crystal & symmetry & case & theory & remark & substitution energy [eV] \\
\hline
orthorhombic LaAl$_4$ & No. 71 & Y$_{\mathrm{La}}$ defect, 1 in 5 & PET-OMAD-S (machine-learned potential) & - & 0.1 \\
tetragonal YSc$_2$Al & No. 123 & La$_{\mathrm{Y}}$ defect, 1 in 8 & HSE06 & - & 0.2 \\
hexagonal HfZrCTe & No. 186 & P$_{\mathrm{Te}}$ defect, 1 in 8 & PBEsol & - & -0.5 \\
In7AlAs5Sb3 & Pm & Ge substituting for Sb (site 1 of 3), 1 in 6 & r2SCAN+rVV10 & - & 1.0 \\
tetragonal CuAl$_3$As$_2$Se$_2$ & No. 115 & P$_{\mathrm{As}}$ defect, 1 in 8 & PBEsol & - & -0.3 \\
orthorhombic CuGe$_3$As$_4$ & No. 31 & Ga$_{\mathrm{As}}$ defect (site 1 of 3), 1 in 16 & PET-MAD-S 1.6 (machine-learned potential) & - & -0.3 \\
trigonal Nb$_2$MoSe$_2$Te$_4$ & No. 156 & Sb$_{\mathrm{Te}}$ defect (site 3 of 4), 1 in 16 & OFR2 & doubtful: it includes the strain energy of another functional's geometry & 1.0 \\
wurtz-stannite Cu$_2$ZnSiS$_4$ & - & Ga$_{\mathrm{Si}}$ defect, 1 in 4 & BEEF-vdW & doubtful: it includes the strain energy of another functional's geometry & 0.2 \\